HSE06 hybrid DFT gives GeO8SnZn4 in C2/m a calculated density of 6.182 g/cm3, an average nearest-neighbor distance ⟨d_NN⟩ of 1.923 Å, a cell parameter a of 14.85 Å, a b-axis length of 5.967 Å, a unit cell dimension c of 8.612 Å and a conventional-cell β of 125.1 degrees.
r²SCAN+D3(BJ) predicts that FeTaSe3 in P21/m (remark: not the ground state) has a calculated density of 7.191 g/cm3, an average nearest-neighbor distance ⟨d_NN⟩ of 2.465 Å, a cell parameter a of 6.928 Å, a b-axis length of 3.528 Å, a unit cell dimension c of 9.304 Å and a conventional-cell β of 105.8 degrees.
r2SCAN meta-GGA gives Sr4CdCuP2As2 in Pm a calculated density of 4.331 g/cm3, an average nearest-neighbor distance ⟨d_NN⟩ of 2.634 Å, a cell parameter a of 7.656 Å, a b-axis length of 4.230 Å, a unit cell dimension c of 9.373 Å and a conventional-cell β of 111.2 degrees.
r2SCAN meta-GGA gives BGaN2 in Cm a calculated density of 5.299 g/cm3, an average nearest-neighbor distance ⟨d_NN⟩ of 1.675 Å, a cell parameter a of 10.60 Å, a b-axis length of 2.849 Å, a unit cell dimension c of 5.058 Å and a conventional-cell β of 117.1 degrees.
HSE06 hybrid DFT predicts that BiGa2Ir4Nb4Sb in I-4 has a calculated density of 11.73 g/cm3, an average nearest-neighbor distance ⟨d_NN⟩ of 2.590 Å, a cell parameter a of 6.112 Å, a unit cell dimension c of 12.21 Å and a mean bond length between the Ir site and its 8 nearest neighbours of 2.646 Å.
r2SCAN meta-GGA gives Au3GaSb2 in I4/mmm a calculated density of 11.19 g/cm3, an average nearest-neighbor distance ⟨d_NN⟩ of 2.740 Å, a cell parameter a of 3.909 Å, a unit cell dimension c of 17.56 Å and a mean bond length between the Ga site and its 6 nearest neighbours of 2.846 Å.
r2SCAN meta-GGA predicts that AlCuNbNi in F-43m has a calculated density of 7.432 g/cm3, an average nearest-neighbor distance ⟨d_NN⟩ of 2.600 Å, a cell parameter a of 6.004 Å and a mean bond length between the Nb site and its 8 nearest neighbours of 2.600 Å.
r2SCAN meta-GGA gives Sc3SnTe2 in Immm a calculated density of 5.496 g/cm3, an average nearest-neighbor distance ⟨d_NN⟩ of 2.906 Å, a cell parameter a of 4.168 Å, a b-axis length of 5.877 Å, a unit cell dimension c of 12.55 Å and a mean bond length between the Sn site and its 6 nearest neighbours of 2.894 Å.
r2SCAN meta-GGA gives ZnO in I4/m a calculated density of 4.821 g/cm3, an average nearest-neighbor distance ⟨d_NN⟩ of 1.897 Å, a cell parameter a of 8.197 Å, a unit cell dimension c of 3.338 Å and a mean bond length between the Zn site and its 4 nearest neighbours of 1.977 Å. In experiments on ZnO (hexagonal, P63mc), the density is 5.7 g/cm³ (293 K).
r2SCAN meta-GGA gives CaNbNO2 in P4mm a calculated density of 4.334 g/cm3, an average nearest-neighbor distance ⟨d_NN⟩ of 2.006 Å, a cell parameter a of 3.823 Å, a unit cell dimension c of 4.693 Å and a mean bond length between the Ca site and its 12 nearest neighbours of 2.892 Å.
DFT (PBEsol) gives CaCo3GeSn in P-6m2 a calculated density of 7.190 g/cm3, an average nearest-neighbor distance ⟨d_NN⟩ of 2.513 Å, a cell parameter a of 5.403 Å, a unit cell dimension c of 3.729 Å and a mean bond length between the Co site and its 8 nearest neighbours of 2.567 Å.
r2SCAN meta-GGA predicts that O5Pb4S3 in P1 has a calculated density of 7.731 g/cm3, an average nearest-neighbor distance ⟨d_NN⟩ of 2.221 Å, a cell parameter a of 5.285 Å, a b-axis length of 5.791 Å, a unit cell dimension c of 7.081 Å and a mean separation ⟨d⟩ between oxygen and its 3 closest neighbors of 2.264 Å.
r2SCAN meta-GGA predicts that Zr2TiHfN4 in P3m1 has a calculated density of 8.514 g/cm3, an average nearest-neighbor distance ⟨d_NN⟩ of 2.237 Å, a cell parameter a of 3.118 Å, a unit cell dimension c of 10.77 Å and a mean bond length between the Hf site and its 6 nearest neighbours of 2.249 Å.
r2SCAN meta-GGA predicts that CuPt in P4/mmm has a calculated density of 15.93 g/cm3, an average nearest-neighbor distance ⟨d_NN⟩ of 2.641 Å, a cell parameter a of 2.742 Å, a unit cell dimension c of 3.586 Å and a mean bond length between the Cu site and its 12 nearest neighbours of 2.675 Å. Measurements on CuPt (hongshiite, R-3m) find a density of 15.63 g/cm³.
r2SCAN meta-GGA gives ordered Cd0.75Zn0.25O in Cmmm a calculated density of 7.822 g/cm3, a cell parameter a of 6.551 Å, a b-axis length of 9.201 Å, a unit cell dimension c of 3.287 Å and a mean bond length between the Cd site and its 6 nearest neighbours of 2.347 Å.
r2SCAN meta-GGA gives AlAs2Ga2N in P3m1 a calculated density of 4.848 g/cm3, an average nearest-neighbor distance ⟨d_NN⟩ of 2.204 Å, a cell parameter a of 3.756 Å, a unit cell dimension c of 9.261 Å and an avg. 1NN shell distance (Ga site) of 2.158 Å.
DFT (PBEsol) gives Ag2Co3Ni in C2/m a calculated density of 9.927 g/cm3, an average nearest-neighbor distance ⟨d_NN⟩ of 2.502 Å, a cell parameter a of 8.571 Å, a b-axis length of 2.621 Å, a unit cell dimension c of 7.350 Å and a conventional-cell β of 113.9 degrees.
r2SCAN meta-GGA predicts that MoSTe in F-43m has a calculated density of 6.219 g/cm3, an average nearest-neighbor distance ⟨d_NN⟩ of 2.525 Å, a cell parameter a of 10.30 Å and a mean bond length between the Mo site and its 3 nearest neighbours of 2.358 Å.
DFT (PBEsol) predicts that Nb4InGa in C2/m has a calculated density of 8.672 g/cm3, an average nearest-neighbor distance ⟨d_NN⟩ of 2.816 Å, a cell parameter a of 9.535 Å, a b-axis length of 3.452 Å, a unit cell dimension c of 6.941 Å and a conventional-cell β of 111.2 degrees.
r2SCAN meta-GGA predicts that Al3PSb2 in Imm2 has a calculated density of 3.763 g/cm3, an average nearest-neighbor distance ⟨d_NN⟩ of 2.480 Å, a cell parameter a of 4.203 Å, a b-axis length of 12.60 Å, a unit cell dimension c of 5.924 Å and a mean bond length between the Al site and its 4 nearest neighbours of 2.575 Å.
r2SCAN meta-GGA gives InPS3 in Immm a calculated density of 3.229 g/cm3, an average nearest-neighbor distance ⟨d_NN⟩ of 2.269 Å, a cell parameter a of 7.023 Å, a b-axis length of 7.888 Å, a unit cell dimension c of 8.985 Å and a mean bond length between the In site and its 13 nearest neighbours of 3.535 Å.
r2SCAN meta-GGA gives cubic mercury telluride in F-43m (-2.4% biaxial strain parallel to (001)) a calculated density of 7.784 g/cm3, an average nearest-neighbor distance ⟨d_NN⟩ of 2.835 Å, a shortest bond length from Te to its first coordination sphere of 2.835 Å, a longest Te–X distance (X = first-shell neighbor) of 2.835 Å and an out-of-plane strain normal to (001) of 3.272 %. Experiment gives unstrained HgTe (coloradoite, F-43m) a density of 8.09 g/cm³ (given as specific gravity of mineral).
HSE06+D3 gives Bi2ClH2I3 in P3m1 a calculated density of 6.516 g/cm3, an average nearest-neighbor distance ⟨d_NN⟩ of 2.719 Å, a cell parameter a of 4.009 Å, a unit cell dimension c of 15.31 Å and a mean bond length between the Bi site and its 3 nearest neighbours of 2.315 Å.
r2SCAN meta-GGA predicts that InK2O4Y in P2/m has a calculated density of 4.705 g/cm3, an average nearest-neighbor distance ⟨d_NN⟩ of 2.377 Å, a cell parameter a of 5.830 Å, a b-axis length of 3.390 Å, a unit cell dimension c of 6.487 Å and a conventional-cell β of 107.8 degrees.
r2SCAN meta-GGA gives CaGaSi in Pmmm a calculated density of 3.562 g/cm3, an average nearest-neighbor distance ⟨d_NN⟩ of 2.641 Å, a cell parameter a of 4.104 Å, a b-axis length of 4.406 Å, a unit cell dimension c of 7.111 Å and a mean bond length between the Ca site and its 12 nearest neighbours of 3.236 Å.
HSE06 hybrid DFT predicts that Al3AsGaP2Sb in Pmm2 has a calculated density of 3.680 g/cm3, an average nearest-neighbor distance ⟨d_NN⟩ of 2.435 Å, a cell parameter a of 4.025 Å, a b-axis length of 8.064 Å, a unit cell dimension c of 5.691 Å and a mean separation ⟨d⟩ between gallium and its 4 closest neighbors of 2.440 Å.
r2SCAN meta-GGA gives AuFe2Zn in P4/mmm a calculated density of 11.21 g/cm3, an average nearest-neighbor distance ⟨d_NN⟩ of 2.645 Å, a cell parameter a of 3.740 Å, a unit cell dimension c of 3.959 Å and a mean bond length between the Fe site and its 12 nearest neighbours of 2.697 Å.
r2SCAN meta-GGA predicts that AuInTiZn in F-43m has a calculated density of 10.13 g/cm3, an average nearest-neighbor distance ⟨d_NN⟩ of 2.829 Å, a cell parameter a of 6.533 Å and a mean bond length between the Ti site and its 8 nearest neighbours of 2.829 Å.
r2SCAN meta-GGA predicts that NiPdV8 in Cmmm has a calculated density of 7.230 g/cm3, an average nearest-neighbor distance ⟨d_NN⟩ of 2.557 Å, a cell parameter a of 4.226 Å, a b-axis length of 14.75 Å, a unit cell dimension c of 4.219 Å and a mean separation ⟨d⟩ between palladium and its 14 closest neighbors of 2.766 Å.
r2SCAN meta-GGA gives Cd2HgSe3 in P3m1 a calculated density of 6.303 g/cm3, an average nearest-neighbor distance ⟨d_NN⟩ of 2.660 Å, a cell parameter a of 4.352 Å, a unit cell dimension c of 10.64 Å and a mean bond length between the Se site and its 4 nearest neighbours of 2.663 Å.
r²SCAN+D3(BJ) predicts that HfZrPt2Se4Te4 in Cm has a calculated density of 7.969 g/cm3, an average nearest-neighbor distance ⟨d_NN⟩ of 2.668 Å, a cell parameter a of 24.86 Å, a b-axis length of 3.866 Å, a unit cell dimension c of 6.690 Å and a conventional-cell β of 105.6 degrees.
r2SCAN meta-GGA predicts that AlCu4Ta in F-43m has a calculated density of 9.784 g/cm3, an average nearest-neighbor distance ⟨d_NN⟩ of 2.538 Å, a cell parameter a of 6.795 Å and a mean bond length between the Al site and its 16 nearest neighbours of 2.849 Å.